First-principles data

- Ti3FePd12 in P-6m2, neutral B interstitial, 48-atom cell, from the pure elements: optPBE-vdW (remark: doubtful: it includes the strain energy of another functional's geometry) defect formation energy 0.81 eV
- TiNi2Sn intermetallic in Fm-3m, (110) surface, d_slab = 8.5 Å: r2SCAN+rVV10 (remark: doubtful) density of states within about 0.2 eV of the Fermi level 0.804 states/eV per atom
- copper cobalt chromium sulfide (CuCoCr4S8) in F-43m, neutral S monovacancy (next to 1 Co and 3 Cr), 28-atom supercell: PBEsol+DMFT largest lasting moment of a d shell in the paramagnet 3.103 μB, largest instantaneous moment of a d shell 3.357 μB
- TaPd2Cu in P4/mmm, (110) surface, 6.0 Å film: r2SCAN+SOC surface energy 2.03 J/m2